| crystal | symmetry | functional | shear modulus [GPa] | Young's modulus [GPa] |
|---|---|---|---|---|
| Zr5BSb3 | P63/mcm | DFT-PBEsol | 86 | 212 |